Simulation summary

With DFT (r2SCAN), we obtain for Cu3TaTeSe3 (space group R3m) (for T = 600 K) a κph of 2.1 W/m·K, a lattice thermal conductivity without isotope scattering of 2.1 W/m·K, a lattice thermal conductivity including grain-boundary scattering (100 nm grains) of 1.4 W/m·K, a lattice thermal diffusivity of 1.2 mm²/s, a constant-volume heat capacity of 1.73 MJ/(m³ K) and a heat-capacity-weighted anharmonic phonon linewidth as a percentage of frequency of 4.5.